Calculated properties

| Compound | Symmetry | System | Theory | Remark | Result |
|---|---|---|---|---|---|
| the reaction cyclo[C(CHCH2)CHCHCHCH]* → cyclo[C(CHCH)CHCHCHCH]* + H* on Al-terminated RuAl(100) | - | - | harmonic transition-state theory on r2SCAN+rVV10//rev-vdW-DF2 | the same calculation in rev-vdW-DF2 missed its lab check on barriers | log10 of the rate constant of the forward reaction in s⁻¹ at 200 °C 1.6; log10 of the rate constant of the forward reaction in s⁻¹ at 300 °C 3.7; log10 of the rate constant of the forward reaction in s⁻¹ at 400 °C 5.1; base-10 logarithm of the per-site reverse rate constant in s⁻¹ at 300 °C and unit coverages 8.9 |
| amorphous phase of In-Ga-Zn-O with 4:1:1 cation stoichiometry | - | In atom (with a share of the trapped electrons; neighbours O at 2.06, 2.10 and 2.16 Å; nearest metal In at 2.90 Å; 3.69 Å from the defect) at an O vacancy holding one H (charge -1; as H on metal; the missing O was bonded to 4 In; nearest metals In at 1.8 Å, In at 2.0 Å, In at 2.6 Å, In at 2.8 Å and In at 3.4 Å) | LAK on r2SCAN geometries | such values missed their lab check, which had only other elements; a learned potential made the glass; it may ionize in a larger cell; metals trap two of the electrons, and in HSE06 such forms are almost never as stable as charge +1 | ¹¹⁵In quadrupolar coupling constant C_Q 119 MHz; EFG asymmetry parameter η 0.61 |
| [TiO(CH4N2O)(OH)2(H2O)2](aq) | - | distorted octahedral, singlet, ligand bound by 1 carbonyl O; ligand, in any protonation state: urea | ωB97M-V/SMD//B3LYP-D4 with no outer waters | - | highest occupied orbital eigenvalue εH -10.287 eV; energy of the lowest unoccupied molecular orbital (which may be diffuse) 0.641 eV; ΔE_solv (continuum model) -218.8 kJ/mol; molecular electric dipole moment 17.24 D |
| freestanding ZrO2 membrane with (101) faces and 12 cation layers, derived from the polar oIII polymorph (Pca2_1) | - | polar axis along c, 3 H2O adsorbed on each surface and 1 H⁺ transferred from the positive to the negative surface per 37 Å² cell | PBEsol on r2SCAN+rVV10 geometries | not checked against measurements; sensitive to the arrangement of H | E_vac at the face with positive polarisation charge referenced to E_vac at the face with negative polarisation charge 0.10 eV |
| free-standing brookite TiO2(100) slab with 6 cation layers | - | reference cell for hkl: 9.2 × 5.4 × 5.1 Å, adsorbate loading per face: 4 H2O per 28 Å² | one-shot HSE06 on r2SCAN+rVV10 orbitals and geometries | the same calculation in r2SCAN+rVV10 missed its lab check | specific surface energy (mean of both faces, relative to the crystal and free H2O at 0 K) -0.73 J m-2; E_ads per H2O on the clean slab (negative if exothermic) -0.742 eV |
| aqueous cleavage of the Si-C bond of Si(OH)3-CH2SiH3 (a cluster model of SiC or SiCO) by HF with H3O⁺ | - | 3 further explicit waters, etchant at 1 mol/L, its parts already together, dissociative path | LC-ωPBE-D3(BJ)/SMD//B3LYP-D4 | this method missed its lab check; the change with temperature is unreliable | log10 of the pseudo-first-order Eyring rate constant per bond in s⁻¹ at 80 °C and 1 mol/L preassociated etchant -11.3 |
| fluorinated (010)-oriented beta-phase Ga2O3, fluorine areal density 11.6×10¹⁴ cm⁻² | - | ligand transfer F* + SiCl4 → Cl* + SiFCl3, which hands Cl to a top Ga atom (originally bonded to 3 F and 2 O; already with 1 Cl in place of as many F), 1.37 nm² slab cell | transition-state theory on ωB97M-V//r2SCAN+rVV10 | r2SCAN+rVV10 missed its lab check on barriers; a lower path may exist; the surface is metastable, as it has a lower form | log10 of the rate of passing over the activation barrier in s⁻¹ per available site, gas reactant at 1 Torr, 150 °C -8.4; log10 of the rate of passing over the activation barrier in s⁻¹ per available site, gas reactant at 1 Torr, 250 °C -6.5; log10 of the rate of passing over the activation barrier in s⁻¹ per available site, gas reactant at 1 Torr, 350 °C -5.2; common logarithm of the elementary-step rate constant in s⁻¹ at 150 °C, referenced to the adsorbed state -4.4; common logarithm of the elementary-step rate constant in s⁻¹ at 250 °C, referenced to the adsorbed state -1.2; common logarithm of the elementary-step rate constant in s⁻¹ at 350 °C, referenced to the adsorbed state 1.0 |
| a free-standing (-111) film of 3 cation layers cut from monoclinic (P21/c) HfO2 | - | with 4 H2O taken up on each face per 44 Å² cell | PBEsol on r2SCAN+rVV10 geometries | the same calculation in r2SCAN+rVV10 missed its lab check | specific surface energy (mean of both faces, relative to the crystal and free H2O at 0 K) -0.52 J m-2; E_ads per H2O on the clean slab (negative if exothermic) -1.154 eV |
| In-Zn-O in the amorphous phase (In:Zn at. ratio 1:2) | - | Zn atom (bonded to 4 O at 1.96 to 1.99 Å) (the lower in coupling of 2 such), pristine, quenched model 1 | r2SCAN with semicore states | such values missed their lab check; a learned potential made the glass; the sign means little, as η is near 1 | ⁶⁷Zn quadrupolar coupling constant C_Q 13.8 MHz |
| O3(ads) on β-Si3N4(0001), surface termination 6.0 OH/nm² + 6.0 NH/nm² | - | 0.67 intact molecules per nm² | r2SCAN+rVV10 | the gap nearly closes, so it's sensitive to the cell and method; the surface is metastable, as it has a lower form | min. nonbonded d(O···H), O in adsorbate, H in surface 2.41 Å; largest change in oxygen-oxygen bond length on adsorption 0.005 Å |
| the gas-phase reaction HfCl3(OAc) → HfCl3 + OAc | - | - | PBE0-D3(BJ) | not checked against measurements | bond-breaking enthalpy at 298 K 522.1 kJ/mol; reaction entropy change at 298 K, 1 bar 182 J/(mol K) |
| elementary step *SiCl3OCH(CH2N(CH3)2)(CH3) → *SiCl2OCH(CH2N(CH3)2)(CH3) + *Cl over NiSi2(111) (Si-terminated) | - | - | rev-vdW-DF2 | not checked against measurements | energy change of the surface reaction, each species adsorbed on its own -0.89 eV |
| theta-Al2O3 | C2/m, #12 | F atom occupying an O lattice site, lowest-energy configuration for each charge state | DD-r2SCAN | not checked against measurements | transition level ε(+/-) measured from the VBM 7.48 eV; shift per unit pressure of the (+1/-1) defect level measured from the valence band edge, ET − EV 16 meV/GPa; pressure coefficient of EC − ε(+1/-1) 30 meV/GPa |
| amorphous In-Ga oxide (In:Ga = 2:1) | - | O atom (bonded to 2 In and 1 Ga at 1.90 to 2.17 Å), defect-free, quenched sample 2 | r2SCAN with semicore states | such values missed their lab check; a learned potential made the glass | ¹⁷O NMR quadrupolar coupling parameter C_Q 2.20 MHz |
| Li atom dissolved interstitially in amorphous Si4O5N2 | - | charge q = +1, EF − E_VBM = Eg/2, mean of the per-cell minimum-energy sites | r2SCAN+rVV10 on r2SCAN geometries | not checked against measurements; a learned potential made the glass | heat of solution relative to bulk Li -1.46 eV; solution energy referenced to the isolated Li atom -3.08 eV |
| alpha-quartz SiO2 | P3_221, #154 | defect pair of a N atom occupying an O lattice site and an Al atom occupying a Si lattice site, q = +1, S = 1/2, approximately C1 symmetry | DD-PBE0 on HSE06 geometries | - | N↑ − N↓ summed over all Al atoms 0.00 electrons; N↑ − N↓ summed over all N atoms 0.70 electrons; N↑ − N↓ summed over all O atoms 0.29 electrons; N↑ − N↓ summed over all Si atoms 0.01 electrons |
| cubic RuSi | Pm-3m, #221 | single Si self-diffusion hop by the vacancy mechanism, 2.91 Å hop along (1, 0, 0) in fractional coordinates | RPBE | not checked against measurements | migration energy Em 1.75 eV |
| monoclinic HfO2(010) between TiN(001) electrodes with 7.5 more O per nm² | - | O vacancy (4.4 Å into the monoclinic HfO2(010) from the electrode's outer plane; nearest its centre are O at 2.0 Å, O at 2.1 Å and Hf at 2.2 Å) in a stack | PBEsol on r2SCAN geometries | atoms' shifts narrowly missed their lab check; one small model of the interface | change in O 1s binding energy on introducing the defect (initial-state model, single atom, higher in value of 2 kinds of site 2.5 Å from the defect centre) 0.57 eV; O 1s ΔBE due to the defect (initial state, single atom, r = 2.6 Å from the defect centre) 0.40 eV; O 1s ΔBE due to the defect (initial state, single atom, r = 2.8 Å from the defect centre) 0.16 eV; O 1s ΔBE due to the defect (initial state, single atom, r = 3.1 Å from the defect centre) 0.31 eV; defect-induced O 1s BE shift without final-state effects (mean of 2 atoms 3.2 Å from the defect center) 0.15 eV; Hf 4f ΔBE due to the defect (initial state, single atom, r = 3.3 Å from the defect centre) 0.02 eV |
| amorphous InGaZnO4 cooled from the melt at 3 K/ps | - | Zn atom (bonded to 4 O at 1.90 to 2.00 Å), pristine, quenched model 3 | HSE06 on r2SCAN geometries | such values missed their lab check; a learned potential made the glass | ⁶⁷Zn quadrupolar coupling constant C_Q -19.0 MHz |
| the reaction Co(tmeda)* → Co(CH3N(CH3)CH2CHN(CH3)CH3)* + H* on Co(0001) | - | tmeda: tetramethylethylenediamine | harmonic transition-state theory on r2SCAN+rVV10//rev-vdW-DF2 | the same calculation in rev-vdW-DF2 missed its lab check on barriers; the barrier may be too low, as DFT didn't follow the whole path | log10 of the rate constant of the forward reaction in s⁻¹ at 200 °C -1.5; log10 of the rate constant of the forward reaction in s⁻¹ at 300 °C 1.1; log10 of the rate constant of the forward reaction in s⁻¹ at 400 °C 3.0; base-10 logarithm of the per-site reverse rate constant in s⁻¹ at 300 °C and unit coverages 5.2 |
| an extra Rh atom in hydrogenated amorphous silicon carbonitride (SiCN:H) with 39% H | - | charge +1, Fermi level at mid-gap, mean over cells' lowest sites | HSE06 on r2SCAN geometries | not checked against measurements; the glass is a bond-switching model; the glass settled further in some cells | solution energy referenced to the isolated Rh atom -2.89 eV |
| vacant O site in amorphous Ga–Zn oxide (Ga:Zn = 1:1) | - | 162-atom supercell, sample 1 | r2SCAN + transition-state theory | a learned potential made the glass; not checked against measurements | base-10 logarithm of the defect diffusivity in cm²/s at 100 °C, Fermi energy at the conduction band edge, with trapping at charge 0 -24.5; base-10 logarithm of the defect diffusivity in cm²/s at 200 °C, Fermi energy at the conduction band edge, with trapping at charge 0 -19.4; base-10 logarithm of the defect diffusivity in cm²/s at 300 °C, Fermi energy at the conduction band edge, with trapping at charge 0 -16.0; base-10 logarithm of the defect diffusivity in cm²/s at 400 °C, Fermi energy at the conduction band edge, with trapping at charge 0 -13.7 |
| polar o-ZrO2 with 6.25% of the cations replaced by Al and 1.56% of the O sites left vacant as compensation | - | polar-phase (001) in-plane lattice, ε∥ = -1%, this phase in its lowest-energy epitaxial orientation, single quasirandom Zr30Al2O63 supercell | DFT-LDA | not checked against measurements | energy above the polar Pca2_1 film 0.0 meV per formula unit |
| the aqueous cleavage of the B-O bond of B(OH)2-OSi(OH)3 (a cluster model of borosilicate glass) by NH3 | - | 3 further explicit waters, etchant at 1 mol/L, associative path | ωB97M-V/C-PCM//B3LYP-D4 | this method missed its lab check; the change with temperature is unreliable | log10 of the Eyring rate constant per bond (s⁻¹) at 80 °C and 1 M etchant -4.0 |